r²SCAN+rVV10//rev-vdW-DF2 predicts that MoCp2Cl2 adsorbed on Mo(110) precovered with 1.7 (Cp) per nm² (1.75 nm² cell) (remark: the same calculation in rev-vdW-DF2 missed its lab check on clean surfaces; an adsorbed state may be short-lived; it may split as it lands) has a change in adsorption energy from the clean surface (positive if weaker) of 0.55 eV.